Computed values

cleavage of the Si–O bond of Si(CH₃)₂(OH)–OSi(OH)₃, a molecular model of a low-κ organosilicate dielectric, by a pair of HF molecules in water, 3 extra explicit H2O, [preassociated etchant] = 1 M, associative alternative to the lowest-energy path found by ωB97M-V/C-PCM//B3LYP-D4 (remark: this method missed its lab check) -> Gibbs energy barrier at 25 °C (largest rise from the reactants or any minimum reached first) 80.1 kJ/mol
w-AlN, complex formed by lithium at the aluminum position and carbon at the nitrogen position, C3v-symmetric defect, net charge -2 by HSE06 at r2SCAN's lattice -> mean distance from C to 3 Al neighbours (for the defect's C) 1.893 Å, mean distance from Li to 3 N neighbours (for the defect's Li) 1.993 Å
lone Zn adatom on the bare (010) face of NiSi (space group No. 62 in the Pnma setting, b shortest) by transition-state theory on rev-vdW-DF2 with r2SCAN+rVV10's prefactor (remark: the same calculation in r2SCAN+rVV10 missed its lab check on barriers; probably depends on the cell's size; the thin slab distorts; the surface is metastable, as it has a lower form) -> rate per path of hopping in the second easiest direction (25 °C) 0.032 s⁻¹, rate per path of hopping in the second easiest direction (100 °C) 21 s⁻¹, rate per path of hopping in the second easiest direction (250 °C) 35000 s⁻¹, rate per path of hopping in the second easiest direction (400 °C) 2.1e+06 s⁻¹
hydroxylated wurtzite ZnO(10-10), with 3.0 terminal OH, 3.0 bridging OH and 3.0 H2O per nm², Cl atom (in Cl3Ti; bonded to Ti; one of 3 alike) of the adsorbed product of the step O-H* + TiCl4 → O-TiCl3* + HCl, coverage 0.75 per nm² by PBEsol ΔSCF on r2SCAN+rVV10 geometries (remark: its lab check passed, but had no case like this; the product may have lower forms) -> core-level Cl 2p3/2 binding energy (from the vacuum level of the adsorbate-free surface, calibrated to one measured line) 202.49 eV
the reaction SiHI3* → SiHI2* + I* on Ni-terminated δ-Ni2Si(100) (axes b < a < c) precovered with 2.9 PF3 per nm², 1.05 nm² cell by harmonic transition-state theory on RPBE//rev-vdW-DF2 (remark: the layer rearranges into a higher form than its reference, and a lower one may exist; an adsorbate has partly split; an adsorbed state may be short-lived) -> log10 of the forward rate constant in s⁻¹ (200 °C) 9.8, log10 of the forward rate constant in s⁻¹ (300 °C) 10.2, log10 of the forward rate constant in s⁻¹ (400 °C) 10.6
GaN(0001) with 0.75 ML Cl (three per four top-layer Ga atoms), one impact of a neutral 25 eV Ar atom, polar angle 0°, aim offset 0.1 Å from the middle of the largest open gap between the top atoms, incoming line 0.89 Å from Ga (0.1 Å below top) and 0.96 Å from N (0.7 Å below top), 0 K substrate, depths below the host's highest atom, negative above it by r2SCAN molecular dynamics (remark: one trajectory, not a mean) -> gain in potential energy (at 1.2 fs) -0.03 eV, gain in potential energy (at 7.1 fs) 0.10 eV, gain in potential energy (at 13 fs) 0.83 eV, gain in potential energy (at 19.1 fs) 2.83 eV, gain in potential energy (at 25.6 fs) 5.16 eV, gain in potential energy (at 32.5 fs) 6.46 eV
amorphous In-Ga oxide (In:Ga = 1:2), O atom (bonded to 1 In and 2 Ga at 1.87 to 2.05 Å), defect-free, quenched sample 7 by LAK on r2SCAN geometries (remark: such values missed their lab check; a learned potential made the glass) -> quadrupole coupling C_Q of ¹⁷O 4.44 MHz
hydroxylated rutile SnO₂(110) at terminal and bridging OH coverages of 4.7 and 4.7 per nm², reaction O-H* + GaCl3 → O-GaCl2* + HCl (first ligand exchange), 1.29 nm² surface cell by r2SCAN+rVV10 (remark: sensitive to the slab's thickness) -> length of the new Ga-O bond in the product 1.80 Å
pristine (1̄11) facet of monoclinic-phase ZrO₂, ordered monolayer of the alcohol C8H18O (R-OH → RO* + H*, R = octyl, H* on a surface anion), packing density 2.25 molecules/nm², 1 per supercell by rev-vdW-DF2 (remark: this kind of calculation missed its lab check; such tilts were far too large) -> tilt of the tails from the surface normal 75 degrees
elementary step AlH(CH₃)₂* → AlH(CH₃)* + CH₃* on the Al/Ni termination of NiAl(110) in the presence of 22.4 preadsorbed Ni atoms/nm², surface cell area 0.94 nm² by harmonic transition-state theory on rev-vdW-DF2 (remark: this method missed its lab check on clean surfaces' barriers; the surface itself rearranges; the program warned about an electronic state; the layer rearranges into a higher form than its reference, and a lower one may exist; an adsorbed state may be short-lived; it may split as it lands) -> log10 of the forward rate constant in s⁻¹ (200 °C) 10.1, log10 of the forward rate constant in s⁻¹ (300 °C) 10.7, log10 of the forward rate constant in s⁻¹ (400 °C) 11.0
Si-O bond breaking by H2O, with assistance from NH₃, in the water-solvated Si(OSiH₃)(OH)F-OSiH₃ cluster model of SiO₂, explicit solvation by 3 further H2O, 1 mol dm⁻³ etchant, by an associative mechanism by ωB97M-V/C-PCM//B3LYP-D4 (remark: this method missed its lab check) -> Gibbs energy of the reactant complex relative to the separated reactants (25 °C) 9.5 kJ/mol, Gibbs energy of the first transition state relative to the separated reactants (Si-O forms and H transfer, 25 °C) 44.4 kJ/mol, Gibbs energy of the intermediate relative to the separated reactants (adduct, 25 °C) 9.4 kJ/mol, Gibbs energy of the second transition state relative to the separated reactants (Si-O breaks, 25 °C) 53.5 kJ/mol, Gibbs energy of the product complex relative to the separated reactants (25 °C) 20.8 kJ/mol
Σ5 (210)[001] symmetric tilt GB in CsCl-type RuAl with Co on Al sites, 0.84 solutes per nm² of boundary by r2SCAN + Landauer transport (remark: this method missed its lab check on pure metals' clean boundaries; what a magnetic solute adds depends strongly on the functional; the functionals differ on the solute's moment; may not be converged) -> specific resistance added to the clean boundary's 0.050 fΩ m², specific resistance 1.86 fΩ m², mean electron reflection probability 71.3 %, Landauer conductance per area 0.3837 ×10¹⁵ S/m²
4H-SiC in P6₃mc, interstitial rhodium atom, 4H phase, net charge +1, total spin 1, nearly C_3v-symmetric defect by PBEsol on HSE06 geometries (remark: the ground state is unsure) -> net spin on all the C atoms 0.62 electrons, net spin on all the Rh atoms 0.91 electrons, net spin on all the Si atoms 0.48 electrons
In-Ga-Zn oxide (amorphous, 3:2:1 metal atomic ratio), O atom (bonded to 3 In and 1 Ga; 3.00 Å from the defect) at an O vacancy (charge 0; the missing O was bonded to 2 In and 1 Ga; nearest metals In at 1.5 Å, In at 1.8 Å, Ga at 2.2 Å, In at 3.6 Å and Ga at 3.7 Å) by HSE06 on r2SCAN geometries (remark: such values missed their lab check; a learned potential made the glass; the structure isn't a minimum in HSE06) -> quadrupole coupling C_Q of ¹⁷O -3.26 MHz
amorphous Ga-Zn oxide (Ga:Zn = 1:5), Zn atom (bonded to 3 O and 1 H; to 4 O without the defect; 1.92 Å from the defect) at an O vacancy holding two H (charge 0; as two H on metals; the missing O was bonded to 4 Zn; nearest metals Zn at 1.6 Å, Zn at 2.1 Å, Zn at 2.1 Å, Zn at 2.7 Å and Zn at 3.5 Å) by LAK on r2SCAN geometries (remark: such values missed their lab check; a learned potential made the glass; includes a lasting rearrangement of the glass) -> quadrupole coupling C_Q of ⁶⁷Zn 21.4 MHz
aqueous H₂O₂ oxidation, with NH₃ participating, of the Ge–Si bond in a cluster mimicking SiGe (Ge(SiH₃)₂(OH)-SiH₃), microsolvated by 3 additional waters, 1 M etchant with its components preassociated, oxidation via a stepwise route by ωB97M-V/C-PCM//B3LYP-D4 (remark: this method missed its lab check) -> Gibbs energy of the reactant complex relative to the separated reactants (25 °C) 24.5 kJ/mol, Gibbs energy of the first transition state relative to the separated reactants (Si-O forms and H transfer, 25 °C) 50.3 kJ/mol, Gibbs energy of the intermediate relative to the separated reactants (with the bond whole, 25 °C) 41.6 kJ/mol, Gibbs energy of the second transition state relative to the separated reactants (Ge-O forms, Ge-Si breaks and O-O breaks, 25 °C) 56.0 kJ/mol, Gibbs energy of the product complex relative to the separated reactants (25 °C) -412.6 kJ/mol
In-Ga-Zn oxide (amorphous, 5:1:3 metal atomic ratio), In atom (bonded to 5 O; to 6 O without the defect; 3.12 Å from the defect) at interstitial H (charge -1; as a hydroxyl; nearest metals In at 2.5 Å, In at 2.6 Å, In at 2.6 Å, Ga at 2.7 Å and Zn at 3.0 Å) by DFT-r2SCAN (remark: such values missed their lab check, which had only other elements; a learned potential made the glass; it may ionize in a larger cell; metals trap two of the electrons, and in HSE06 such forms are almost never as stable as charge +1; the sign means little, as η is near 1) -> quadrupole coupling C_Q of ¹¹⁵In -196 MHz, field-gradient asymmetry η 0.91
the reaction CHCHN* → C2H2* + N* on Al-terminated Ni2Al3(10-11) by harmonic transition-state theory on RPBE//rev-vdW-DF2 (remark: the surface itself rearranges; a much lower path may exist) -> log10 of the forward rate constant in s⁻¹ (200 °C) 0.3, log10 of the forward rate constant in s⁻¹ (300 °C) 2.6, log10 of the forward rate constant in s⁻¹ (400 °C) 4.1, log10 of the backward rate constant in s⁻¹ (300 °C, per site at unit coverages) -6.6
Si vacancy near the nitrided SiO₂/4H-SiC interfaces on both polar faces, 0.6 Å into the 4H-SiC from interface 1, the Si face, (0001), of 4H-SiC against nitrided SiO2, at a site bonded to 3 C + 1 N by TASK (remark: one site in one model; shallow levels aren't counted; the defect moves or rebonds away from this site; a broken-symmetry spin state) -> stable charge with the Fermi level at the VBM of 4H-SiC 2 e, stable charge with the Fermi level at the CBM of 4H-SiC -3 e
Si₂N₂O, recoil event initiated on the silicon sublattice, sinoite structure, c < b < a, PKA with 3 N and 1 O nearest neighbours, 200 atoms at 0 K, launch direction [-1 -0.34 0.94] lying 36° from the nearest bond, closest pass 0.9 Å to the N atom 3.8 Å ahead, a single trajectory at a recoil energy of 32.6 eV by RPBE on r2SCAN geometries (remark: not checked against measurements) -> potential energy over the perfect crystal's (at the trajectory's highest frame) 23.32 eV
hydroxylated β-Ga₂O₃(010) with a terminal-OH coverage of 5.8 per nm² and a bridging-OH coverage of 5.8 per nm², reaction O-H* + WF6 → O-WF5* + HF (first ligand exchange), 1.37 nm² surface cell by transition-state theory on HSE06-D3(BJ)//r2SCAN+rVV10 (remark: r2SCAN+rVV10 missed its lab check on barriers; a higher saddle may lie on the way; a lower path may exist) -> log10 of the rate of crossing the barrier in s⁻¹ (from the gas at 1 Torr, per free site, 300 °C) 4.4, log10 of the rate of crossing the barrier in s⁻¹ (from the gas at 1 Torr, per free site, 400 °C) 3.8
a-Ga-Zn-O (cation ratio Ga:Zn = 2:1), O atom (bonded to 3 Ga; 3.01 Å from the defect) at an O vacancy (charge 0; the missing O was bonded to 2 Ga and 1 Zn; nearest metals Ga at 1.5 Å, Ga at 1.5 Å, Zn at 2.3 Å, Ga at 2.9 Å and Ga at 3.3 Å) by DFT-r2SCAN (remark: not checked against measurements; a learned potential made the glass; with the core hole its sign may differ) -> initial-state O 1s binding-energy shift (relative to its element's mean in the defect-free film) 0.06 eV, initial-state O 1s binding-energy shift (relative to the same atom without the defect) 0.12 eV
gaseous Sb(OH)(OiPr)2, name: hydroxodiisopropoxoantimony by binary-encounter-Bethe (BEB) theory on G0W0 levels//ωB97X-D3(BJ) (remark: not checked against measurements) -> total electron-impact ionization cross section at 10 eV 0.0186 Å², total electron-impact ionization cross section at 12 eV 0.637 Å², total electron-impact ionization cross section at 15 eV 3.07 Å², total electron-impact ionization cross section at 20 eV 8.94 Å², total electron-impact ionization cross section at 30 eV 17.7 Å², total electron-impact ionization cross section at 50 eV 25.2 Å²
LaF₃(0001) surface, reaction La(SCH3)3* → La vacancy + La(SCH3)3(g) at a top La atom (originally bonded to 9 F), 1.33 nm² surface cell by ωB97M-V//r2SCAN+rVV10 (remark: not checked against measurements) -> desorption energy of the etch product 7.27 eV